DFT results

rMS-RPBEl run on CdMg2CaTe4 (I4/mmm) finished: enthalpy of formation = -0.9 eV/atom
vdW-DF2 run on ZnCu2Sc3 (P-3m1), neutral Zn vacancy (VZn), pure-element reservoirs, 36-atom supercell (remark: doubtful: it includes the strain energy of another functional's geometry) finished: ΔEf = 1.3 eV
PBEsol run on NiPt3Fe2 (P4/mmm), (110) surface, 3.8 Å thick finished: γ_surf = 2.5 J/m²
HSE06+SOC run on InBiCu2Se4 (I-42m) (remark: doubtful: the step to a band edge, which was taken from another method's bands, may not hold here) finished: calculated maximum gap around the Fermi energy = 1.220 eV, calculated HOMO-LUMO gap = 1.220 eV